HSE06 run on monoclinic HfO2 (P21/c), F on O's site next to In on Hf's site, charge +1, spin 1/2, on the O site with 3 Hf at a mean 2.08 Å, about C1 symmetry, nucleus: O with 3 Hf at 2.04 to 2.19 Å, 2.77 Å from the atom with the most spin finished: ¹⁷O principal hyperfine coupling constant (smallest in magnitude) = -0.04 MHz, ¹⁷O principal hyperfine coupling constant (middle by magnitude) = -0.45 MHz, oxygen-17 hyperfine interaction tensor eigenvalue farthest from zero = -24.4 MHz, A_iso^core(¹⁷O) = 6.70 MHz
HSE06 run on baddeleyite (O2Zr), substitutional In on the Zr site (InZr), charge 0, spin 1/2, about C1 symmetry, nucleus: O with 2 Zr at 2.02 to 2.15 Å and 1 In at 2.12 Å, 3.04 Å from the atom with the most spin (remark: a lower, rearranged state exists) finished: ¹⁷O principal hyperfine coupling constant (smallest in magnitude) = 1.16 MHz, ¹⁷O principal hyperfine coupling constant (middle by magnitude) = 1.34 MHz, oxygen-17 hyperfine interaction tensor eigenvalue farthest from zero = -8.97 MHz, A_iso^core(¹⁷O) = 2.68 MHz
HSE06 run on ordered Hf0.5Zr0.5O2 (Pc, monoclinic), substitutional Y on the Hf site paired with substitutional W on the Hf site (YHf–WHf), polar orthorhombic phase, Hf and Zr in alternate (001) planes, charge -1, spin 1, about C1 symmetry, nucleus: O with 1 W at 2.10 Å, 2 Zr at 2.17 to 2.25 Å and 1 Hf at 2.23 Å, 2.1 Å from the atom with the most spin finished: ¹⁷O principal hyperfine coupling constant (smallest in magnitude) = 0.71 MHz, ¹⁷O principal hyperfine coupling constant (middle by magnitude) = -1.95 MHz, oxygen-17 hyperfine interaction tensor eigenvalue farthest from zero = 5.30 MHz, A_iso^core(¹⁷O) = 1.32 MHz
HSE06 run on alpha-Al2O3 (R-3c), Be on Al's site, charge 0, spin 1/2, about C1 symmetry, nucleus: O with 3 Al at 1.87 to 2.00 Å, with the most spin finished: ¹⁷O principal hyperfine coupling constant (smallest in magnitude) = 68.2 MHz, ¹⁷O principal hyperfine coupling constant (middle by magnitude) = 68.4 MHz, oxygen-17 hyperfine interaction tensor eigenvalue farthest from zero = -292 MHz, A_iso^core(¹⁷O) = 101 MHz
HSE06 run on A-type La2O3, H interstitial paired with substitutional Y on the La site (H_i–Y_La), charge 0, spin 1/2, about Cs symmetry, nucleus: O with 1 Y at 2.24 Å, 3 La at 2.38 to 2.46 Å and 1 H at 2.56 Å, 2.56 Å from the atom with the most spin (remark: this charge is never the stable one) finished: ¹⁷O principal hyperfine coupling constant (smallest in magnitude) = -1.86 MHz, ¹⁷O principal hyperfine coupling constant (middle by magnitude) = -1.92 MHz, oxygen-17 hyperfine interaction tensor eigenvalue farthest from zero = -22.0 MHz, A_iso^core(¹⁷O) = 5.61 MHz
HSE06 run on cubic O3Y2 (Ia-3, cubic), substitutional Ge on the Y site paired with substitutional Al on the Y site (GeY–AlY), charge 0, spin 1/2, on the Y site with 6 O at a mean 2.28 Å and the Y site with 6 O at a mean 2.28 Å, about C1 symmetry, nucleus: O with 1 Ge at 1.86 Å and 3 Y at 2.36 to 2.47 Å, 1.86 Å from the atom with the most spin (remark: this charge is never the stable one) finished: ¹⁷O principal hyperfine coupling constant (smallest in magnitude) = -24.0 MHz, ¹⁷O principal hyperfine coupling constant (middle by magnitude) = -24.2 MHz, oxygen-17 hyperfine interaction tensor eigenvalue farthest from zero = -54.6 MHz, A_iso^core(¹⁷O) = 7.69 MHz
HSE06 run on HfSiO4 (I41/amd), Al on Si's site next to interstitial H, charge -1, spin 1/2, about C1 symmetry, nucleus: O with 1 Al at 1.75 Å, 1 H at 1.90 Å and 2 Hf at 2.04 to 2.20 Å, 1.9 Å from the atom with the most spin (remark: this charge is never the stable one) finished: ¹⁷O principal hyperfine coupling constant (smallest in magnitude) = -41.6 MHz, ¹⁷O principal hyperfine coupling constant (middle by magnitude) = -42.0 MHz, oxygen-17 hyperfine interaction tensor eigenvalue farthest from zero = -103 MHz, A_iso^core(¹⁷O) = 16.4 MHz
HSE06 run on MgO (Fm-3m), B on Mg's site next to F on O's site, charge -1, spin 1/2, about Cs symmetry, nucleus: O with 5 Mg at 1.98 to 2.06 Å, 3.24 Å from the atom with the most spin finished: ¹⁷O principal hyperfine coupling constant (smallest in magnitude) = -7.42 MHz, ¹⁷O principal hyperfine coupling constant (middle by magnitude) = -7.46 MHz, oxygen-17 hyperfine interaction tensor eigenvalue farthest from zero = -11.5 MHz, A_iso^core(¹⁷O) = 0.76 MHz